Calculated properties

AM05 run on kesterite CZGeS, Cd at the Ge position, 1 of 4 replaced (remark: doubtful: it includes the strain energy of another functional's geometry) finished: substitution energy E_sub = 0.69 eV
PBEsol+U run on (100)-oriented GdCuGa3 surface (I4mm), 8.2 Å thick finished: work function Φ = 4.18 eV
DFT (r2SCAN) run on Mg6AuBi2 (P-62m), neutral Mg vacancy (10-fold site), 27-atom cell finished: average outward relaxation of the first-neighbor shell around the defect = -0.070 Å, maximum host-atom displacement Δr_max = 0.189 Å
BLYP run on antifluorite Mg2Ge (Fm-3m), Ni substituting for Mg, 1 in 32 (remark: doubtful: the moment doesn't fit the electron count, so bands are partly filled on this k-mesh) finished: total magnetization of the cell = 0.889 Bohr magnetons, largest local magnetic moment (spin contribution) = 0.546 Bohr magnetons
DFT (r2SCAN) run on WP2 (Cmc21), Se substituting for W, 1 in 12 finished: substitution energy E_sub = 4.02 eV
DFT-LDA run on δ-AuSn (P63/mmc), Fe at the Au position, 1 of 16 replaced (remark: doubtful: it includes the strain energy of another functional's geometry) finished: substitution energy E_sub = 1.07 eV
DFT (PBEsol) run on Cu2GeS3 (copper germanium sulphide) (Imm2), Sb at the S position (next to 3 Cu and 1 Ge), 1 of 15 replaced finished: average DOS within approximately ±0.4 eV of the Fermi level = 0.229 states/eV per atom
r2SCAN+SOC run on (010)-oriented ZrPdGe surface (P21/m), 3.9 Å thick (remark: doubtful: it includes the strain energy of another functional's geometry) finished: specific surface energy = 1.85 J/m^2
DFT (PBEsol) run on In3GaSe4Te4 (P1) finished: atomic volume = 28.9 Å^3/atom
mBEEF run on Ta6Mo (R-3), (10-11) surface, 8.2 Å film finished: average DOS within approximately ±0.2 eV of the Fermi level = 1.116 states/eV per atom
DFT (PBEsol) run on Rb4Au2O (C2/m) finished: ΔHf = -0.49 eV per atom
MACE-MPA-0 (machine-learned potential) run on WMo3S3Se5 (Cm), neutral S-on-Mo antisite (next to 2 S and 4 Se), 24-atom cell, from the pure elements (remark: doubtful: it includes the strain energy of another functional's geometry) finished: defect formation energy = 4.89 eV
PET-OMat-S (machine-learned potential) run on (100)-oriented DyNiSb2 surface (P4/nmm), 4.3 Å thick finished: specific surface energy = 0.69 J/m^2
AM05 run on (10-11)-oriented α-quartz germanium(IV) oxide surface, 6.9 Å thick finished: calculated band-gap energy = 1.81 eV; vs measured: bulk GeO2 (hexagonal, quartz type, P3121): band gap = 6.6 eV
DFT (PBEsol) run on Cs2RuCl2Br4 (I4/mmm) finished: average DOS within approximately ±0.4 eV of the Fermi level = 0.465 states/eV per atom, near-EF spin polarization = -86.20 %, largest local magnetic moment (spin contribution) = 1.298 Bohr magnetons
hybrid DFT (HSE06) run on β-Co2As2O7 (C2/m), (110) surface, 5.0 Å film finished: E_vac − E_CBM = 4.11 eV
DFT (r2SCAN) run on TiCu6Al (Pmm2) finished: average DOS within approximately ±0.4 eV of the Fermi level = 0.430 states/eV per atom
r2SCAN+D3(BJ)-ATM run on stannite Cu2CdSiTe4 (I-42m), Ge substituting for Cd, 1 in 4 finished: substitution energy E_sub = 1.78 eV
DFT (r2SCAN) run on (11-20)-oriented LaAuAsH surface (P3m1), 10.8 Å thick finished: E_vac − E_CBM = 3.91 eV
DFT (PBEsol) run on NaSrBO3 (sodium strontium orthoborate) (P21/c), neutral B vacancy defect, relative to the pure elements, supercell of 48 atoms finished: defect formation energy = 10.25 eV
hybrid DFT (HSE06) run on Ta7Ir6 (R-3m), (10-11) surface, 4.5 Å film finished: average DOS within approximately ±0.2 eV of the Fermi level = 0.707 states/eV per atom
hybrid DFT (HSE06) run on VPd2Au2 (I4/mmm) finished: average DOS within approximately ±0.4 eV of the Fermi level = 0.575 states/eV per atom
DFT (PBEsol) run on Hf6TiN7 (R-3m), Zr at the Hf position (site 1 of 3), 5.56% Zr doping finished: average DOS within approximately ±0.4 eV of the Fermi level = 0.322 states/eV per atom
hybrid DFT (HSE06) run on Sc2Se2Te (Cm) finished: calculated band-gap energy = 1.07 eV
optB88-vdW run on (10-10)-oriented ScRh4Ga3 surface (R-3m), 6.2 Å thick (remark: doubtful: it includes the strain energy of another functional's geometry) finished: specific surface energy = 1.80 J/m^2
r2SCAN+rVV10 run on Sc2Ni2GaSi (C2/m) finished: average DOS within approximately ±0.4 eV of the Fermi level = 0.651 states/eV per atom
DFT (r2SCAN) run on (11-20)-oriented YNi2CuGa4 surface (R-3m), 10.1 Å thick finished: work function Φ = 4.29 eV
DFT (r2SCAN) run on Mg2Mo3O8 (P63mc), Mn at the Mg position (4-fold site), 1 of 4 replaced finished: total magnetization of the cell = 5 Bohr magnetons
r2SCAN+SOC run on TaMo7Ga4C4 (Aem2), two widely spaced dopants (remark: doubtful: it includes the strain energy of another functional's geometry) finished: pair interaction energy (negative = attractive) = 0.012 eV
PET-OMat-S (machine-learned potential) run on YPd2Sn (Fm-3m) finished: ΔHf = -0.88 eV per atom
DFT (PBEsol) run on (001)-oriented AgS2 surface (Pa-3), 12.2 Å thick finished: average DOS within approximately ±0.2 eV of the Fermi level = 0.492 states/eV per atom
vdW-DF3-opt2 run on (10-10)-oriented NaIrS2 surface (P-3m1), 15.7 Å thick finished: E_vac − E_CBM = 4.45 eV